DFT results

[HSE06 ΔSCF] polar-face SiO2/4H-SiC interface model 3, Si atom (bonded to 2 O at 1.66 Å, 1 C at 1.89 Å and 1 Si at 2.50 Å; 1.4 Å from the defect's centre; 1.2 Å into the amorphous SiO2 from the interface at the C face (000-1) of 4H-SiC) at an O vacancy (charge 0; 1.7 Å into the amorphous SiO2 from the interface at the C face (000-1) of 4H-SiC) in a stack (remark: atoms' shifts narrowly missed their lab check; one small model of the interface; the frozen core made Si's shifts 12% too large in test molecules): defect-induced shift in the Si 2p binding energy of the same atom = -0.60 eV
[ωB97X-D3(BJ)] product complex (PC) of the gas-phase ligand-exchange reaction IrF6 + Al(N(CH3)2)3 ⟶ Ir(N(CH3)2)F5 + Al(N(CH3)2)2F, quartet (remark: spin-contaminated): Al-F bond distance (bond that forms during the reaction) = 1.71 Å, Mayer bond index of the Al-F bond that the reaction creates = 1.07
[r²SCAN] amorphous indium gallium oxide with an atomic In:Ga ratio of 1:1, O atom (bonded to 4 In; to 2 In and 1 Ga without the defect; 2.53 Å from the defect) at interstitial H (charge -1; as H on metal; nearest metals Ga at 1.8 Å, In at 1.9 Å, In at 3.0 Å, In at 3.6 Å and In at 3.7 Å) (remark: such values missed their lab check; a learned potential made the glass; usually not the lowest form at this charge; includes a lasting rearrangement of the glass; the sign means little, as η is near 1): electric quadrupole coupling constant C_Q of the O-17 nucleus = -1.22 MHz, quadrupolar asymmetry parameter η_Q = 0.95
[PBEsol ΔSCF on r²SCAN+rVV10 geometries] (0001)-oriented α-Al2O3 with its surface hydroxylated to 15.3 bridging OH per nm², Al atom (bonded to 3 I, and to 3 O of the surface) of intact adsorbed AlI3, coverage 0.73 per nm² (remark: its lab check passed, but had no case like this): Al 2p3/2 CLS relative to the substrate component = 1.30 eV
[PBEsol] Ga at the Σ19 symmetric tilt grain boundary of bcc Mo with boundary plane (116) and tilt axis [1-10], one solute atom per 0.61 nm² (remark: the same calculation in r2SCAN missed its lab check): energy change on moving the solute from a substitutional site in bulk Mo to the most stable segregation site = -0.98 eV
[r²SCAN ΔSCF on r²SCAN+rVV10 geometries] α-cristobalite SiO2(101) with 2.4 OSiMe3 and 2.4 OH per nm², C atom (in C10H10Ni; bonded to H and 2 C, and to Si of the surface) of reacted NiCp2 (turned into C11H13Ni (with CH3 from the slab, on Si)), coverage 0.61 per nm² (remark: not checked against measurements; one of several forms of this termination; other products may be lower): carbon 1s core-electron binding energy shift (ΔCEBE) from C bonded to 4 H in gaseous CH4 = -2.32 eV, initial-state contribution to the C 1s core-level shift relative to C bonded to 4 H in gas-phase CH4 = 0.05 eV, screening contribution to the C 1s binding energy shift with respect to C bound to 4 H atoms in gaseous CH4 = -2.37 eV
[r²SCAN] amorphous In-Ga-Zn oxide (In:Ga:Zn = 4:1:1), Ga atom (neighbours O at 1.87, 1.90, 1.92 and 2.01 Å; H at 1.78 Å; nearest metal Ga at 3.13 Å; 1.78 Å from the defect) at an O vacancy with one H 4.2 Å away (charge -1; as H on metal; the missing O was bonded to 1 In and 2 Ga; the metals nearest to the vacant site are Zn at 1.7 Å, In at 1.8 Å, In at 2.3 Å, In at 2.4 Å and Ga at 3.5 Å) (remark: such values missed their lab check; a learned potential made the glass; metals trap two of the electrons, and in HSE06 such forms are almost never as stable as charge +1): ⁷¹Ga C_Q = 9.1 MHz, quadrupolar asymmetry parameter η_Q = 0.53
[PBEsol (partly with r²SCAN force constants) + T-matrix] 4H-SiC, Er-for-Si substitution (Er_Si), 4H polytype, quasi-cubic (k) Si site, charge +1, 2 unpaired electrons (remark: not checked against measurements; the defect's scattering is probably a little low; a charged defect's resonance can depend on the cell's size; leaves out scattering by the defect's spin or reorientation; rough, as its electronic state depends on the k-points; sensitive to a small gap between the defect's levels): ν_res, lowest resonant scattering frequency of phonons, sharp or broad, from phase shifts = 2.4 THz
[optB88-vdW//rev-vdW-DF2] H atom transfer from adsorbed CH3CCH2 to the Al-terminated Ni2Al3(10-11) surface, leaving CH3CCH* (remark: not checked against measurements): ΔE_rxn (species adsorbed separately) = -0.46 eV
[r²SCAN] ZrSi2 [Cmcm, No. 63], freestanding 1.73 nm (010) film, 11 atomic layers, both faces Si-terminated and cut 2.14 Å above the next Zr layer (remark: this method missed its lab check on elements' work functions): work function = 5.39 eV
[PBE0-D3(BJ)/SMD//B3LYP-D4] aqueous cleavage of the Ga-O bond of Ga(OH)2(H2O)-OSn(OH)3 (a cluster model of an oxide of In, Ga, Zn or Sn, such as IGZO or ITO) by HF2⁻, 3 further explicit waters, etchant at 1 mol/L, a path on which the metal first binds the new group (remark: this method missed its lab check; the change with temperature is unreliable; the metal has fewer neighbors than in many solids, so may react far more easily than its film; the metal may hold too few waters; ωB97M-V's barriers on metals are below measured ones; forms with a further bridge, which can be much lower, were left out): per-bond log10 TST rate (rate in s⁻¹) for 1 M etchant at T = 80 °C = 8.8
[HSE06 + a hydrogenic model with r²SCAN's band mass] galena (PbS) [Fm-3m, No. 225], Na-for-Pb substitution (Na_Pb) (remark: spin-orbit coupling matters here, and is left out; this method missed its lab check): (-/0) thermodynamic transition level above the valence band edge = 0.00 eV, (-/0) thermodynamic transition level below the conduction band edge = 0.80 eV
[LDA] parallel bilayer of WSi2N4 sliding from AbBcBbA BcCaCcB to AbBcBbA CaAbAaC stacking, under a vertical pressure of 1 GPa, sites lettered from the bottom, anions in capitals (remark: not checked against measurements): Frenkel-Kontorova shear soliton energy = 1.763 eV/nm, tensile domain wall energy γ_DW from the Frenkel-Kontorova model = 2.964 eV/nm, tensile domain wall width (Frenkel-Kontorova model) = 11.21 nm
[PBEsol ΔSCF on r²SCAN+rVV10 geometries] Si(111) surface with each outermost Si atom capped by one F atom, surface Si atom (bonded to 3 Si, and to Cl of the adsorbate; 1.6 Å below the adsorbate-free surface's top heavy atom) beside reacted AlMe2Cl (turned into C2H6AlClF (with F from the slab, on Si)), coverage 0.87 per nm² (remark: its lab check passed, but had no case like this; an idealized termination; other products may be lower): binding energy E_b of the silicon 2p3/2 level with respect to the vacuum level of the surface without adsorbates (calibrated to one measured line) = 106.88 eV, Si 2p3/2 CLS relative to the substrate component = 0.82 eV
[optB88-vdW//rev-vdW-DF2] PH2/CoSi2(110) with mixed Co/Si termination (remark: the same calculation in rev-vdW-DF2 missed its lab check): formation energy referenced to gas-phase PH3 and H2 = -1.15 eV
[HSE06] C [Fd-3m], Si on C's site next to a vacancy of C, net spin 1 μB at charge +1 and 2 μB at charge 0: (0/+) thermodynamic transition level above the valence band edge = 0.08 eV, (0/+) thermodynamic transition level below the conduction band edge = 5.21 eV
[HSE06 on r²SCAN geometries] heavily cadmium-doped GaAlAs2 (P-4m2) with 12.5% aluminum-site substitution (1.4×10²¹ cm⁻³), ordered alloy, periodic array of neutral dopants, at the undoped r2SCAN lattice, no spin-orbit coupling (remark: not checked against measurements): E_V − E_F = 0.245 eV, distance of the Fermi level below the bottom of the conduction band = 1.933 eV
[PW6B95-D3(BJ)//ωB97X-D3(BJ)] product complex of the gas-phase ligand exchange SiH2(CH2CH3)(N(CH3)2) + Zn(C2H5)2 → SiH(CH2CH3)2(N(CH3)2) + ZnH(C2H5), singlet (remark: not checked against measurements): ΔH_298 with respect to the isolated reactants = -64.9 kJ mol⁻¹
[r²SCAN+rVV10//rev-vdW-DF2] surface reaction cyclo[C(CF3)CHC(CF3)OSiO](ads) → SiOC(CF3)(CHC(CF3)(O))(ads) on Ir(111) (remark: not checked against measurements): ΔE_rxn (species adsorbed separately) = 0.15 eV
[r²SCAN] amorphous Ga-Zn oxide (Ga:Zn = 1:5), Zn atom (bonded to 4 O; to 5 O without the defect; 2.38 Å from the defect) at an O vacancy holding one H (charge +1; as H on metal; the missing O was bonded to 4 Zn; nearest metals Zn at 1.9 Å, Zn at 2.0 Å, Zn at 2.0 Å, Zn at 2.4 Å and Zn at 3.1 Å) (remark: not checked against measurements; a learned potential made the glass; without the cell's charged background, about 0.2 eV higher per unit of positive charge; with the core hole its sign may differ): initial-state ΔBE(Zn 1s) vs. the Zn mean in the defect-free film = 0.16 eV, Zn 1s BE shift (initial state only, same atom, defective minus pristine) = 0.28 eV
[LAK on r²SCAN geometries] amorphous 1:1:2 indium-gallium-zinc oxide, Zn atom (bonded to 4 O; 3.62 Å from the defect) at an O vacancy (charge +2; the missing O was bonded to 2 Ga and 1 Zn; nearest metals Zn at 2.6 Å, Ga at 2.9 Å, Ga at 3.0 Å, Zn at 3.1 Å and Zn at 3.2 Å) (remark: such values missed their lab check; a learned potential made the glass; includes a lasting rearrangement of the glass): C_Q (e²qQ/h) of ⁶⁷Zn = -8.8 MHz
[r²SCAN+rVV10] metal-ferroelectric-metal stack of (001)-oriented P4mm KNbO3 and Ir(001) electrodes at zero bias, 16 cation planes thick, ending in NbO2 below and KO above, fcc Ir strained to fit the film, abrupt single-domain model, polarized toward the top interface (remark: not checked against measurements; a band edge is near the Fermi level in r2SCAN+rVV10, so carriers may spill into the film): normalized out-of-plane polarization P/P_bulk in the middle of the film = 92 %
[HSE06] an Al vacancy near the interface of pseudomorphic Al0.25Ga0.75N on GaN(0001), 6.1 Å into the Al0.25Ga0.75N from interface 2, the N face, (000-1), of GaN against Al0.25Ga0.75N, at a site bonded to 4 N, Fermi level at the VBM of GaN, against fcc Al (remark: one site in one model; not converged with the cell's size; a hybrid's energy for a metal is a doubtful reference; not checked against measurements): formation energy, charge state -3 = 14.87 eV
[r²SCAN+rVV10] glassy GeSe, reaction Ge-Se + NH3 → Ge-NH2 + H-Se of one molecule with one Ge-Se bond, at one 2.4 Å bond picked as typical, with the attacked Ge bonded to 4 Se, and the leaving Se to 2 Ge at an angle of 98° to the bond (remark: not checked against measurements; a learned potential made the glass; other bonds change too): energy of the unreacted molecule adjacent to the bond vs. the isolated molecule and guest-free glass = 0.18 eV